cuprite Cu₂O(110)/cubic MgAl₂O₄(110) junction by r²SCAN+rVV10 => ideal work of separation 1.28 J/m², shortest interfacial contact distance 1.83 Å, interfacial dipole 0.671 eV
Ni contact on Ge(111) by r²SCAN => interfacial energy 0.0170 J/m²
trigonal CaZn₂P₂(0001)/cubic GaAs(111)B heterojunction by r²SCAN+rVV10 with HSE06 band edges => VBO (CaZn₂P₂ relative to GaAs) 0.214 eV, CBO (CaZn₂P₂ relative to GaAs) 0.405 eV
Cu₃SiTe₄ (I-42m), (001) surface by r²SCAN+rVV10 => E_vac − E_F 5.14 eV
tetragonal Sn(110)/orthorhombic BiTi₈O₇(010) junction by r²SCAN+rVV10 => ideal work of separation 1.33 J/m², shortest interfacial contact distance 2.84 Å, contact potential difference Φ(Sn) − Φ(BiTi₈O₇) 1.39 eV
fcc Pd(100) contact to trigonal La₂O₂S(01-11) by r²SCAN+rVV10 with HSE06 band edges (remark: this method failed a lab check: a barrier's change between two metals on one substrate) => Schottky barrier height for electrons 1.64 eV, Schottky barrier height for holes 2.45 eV
Zr₃Sc gate on a-Al₂O₃ by r²SCAN (remark: a learned potential made the glass) => work function of the metal surface exposed by separating the interface 3.14 eV, unrelaxed W_sep 4.00 J/m²
AgSbO₃/BaₓSr₁₋ₓTiO₃ (x = 0.5) heterojunction, (001) orientation, at the in-plane lattice constant of Sr₀.₅Pb₀.₅TiO₃ by a dielectric-dependent hybrid + SOC (remark: this method failed a lab check: barrier for electrons) => CBO (Ba₀.₅Sr₀.₅TiO₃ relative to AgSbO₃) 1.98 eV
hexagonal Hf(0001)/L12 VIr₃(111) junction by r²SCAN+rVV10 => ideal work of separation 5.70 J/m², shortest interfacial contact distance 2.60 Å, contact potential difference Φ(Hf) − Φ(VIr₃) -0.774 eV
orthorhombic TlAgTe(001)/cubic GaN(110) junction by r²SCAN+rVV10 => ideal work of separation 0.890 J/m², shortest interfacial contact distance 2.18 Å, interfacial dipole -0.0211 eV
cubic SrZrO₃(110)/cubic ZnGa₂O₄(110) heterojunction, lattice match 2 by r²SCAN+rVV10 with HSE06 band edges => VBO (SrZrO₃ relative to ZnGa₂O₄) 0.271 eV, CBO (SrZrO₃ relative to ZnGa₂O₄) 0.701 eV
In₂AlN₃ (Cmc2₁) by r²SCAN+rVV10 => rigidity modulus 75 GPa, modulus of elasticity 195 GPa